Simulation summary

Compound & Space group & Case & Functional & Density of states N(E) averaged over approximately E$_F$ ± 0.4 eV [states/eV per atom] \\
\hline
CuPS & No. 62 & tellurium dopant on a phosphorus site, 1 out of 8 & r²SCAN+SOC & 0.146 \\